Calculated properties

Q: What does r²SCAN give for AgZnInTe2Se [P1]?
A: The average distance from Se to its 4 nearest neighbors is 2.606 Å.

Task: estimate the HSE06 result for AuAlSe2 [P2/c].
Answer: average distance from Se to its 4 nearest neighbors 2.535 Å

Task: estimate the r²SCAN result for Mg2Zn4Se4STe [P1].
Answer: average distance from Se to its 4 nearest neighbors 2.497 Å

Q: What does r²SCAN give for Pt2SeS [Fmmm]?
A: The average distance from Se to its 4 nearest neighbors is 2.410 Å.

Task: estimate the r²SCAN result for MgCdZnTeSe2 [C2].
Answer: average distance from Se to its 4 nearest neighbors 2.572 Å and average distance from Te to its 4 nearest neighbors 2.748 Å

Task: estimate the HSE06 result for Ir2Bi2SeS [P21].
Answer: average distance from Se to its 4 nearest neighbors 2.567 Å and average distance from S to its 4 nearest neighbors 2.516 Å

Task: estimate the r²SCAN result for Cd2Hg2SeS3 [C2].
Answer: average distance from Se to its 4 nearest neighbors 2.654 Å and average distance from S to its 4 nearest neighbors 2.560 Å

Task: estimate the HSE06 result for Cd3Te2Se [Cm].
Answer: average distance from Se to its 4 nearest neighbors 2.698 Å and average distance from Te to its 4 nearest neighbors 2.827 Å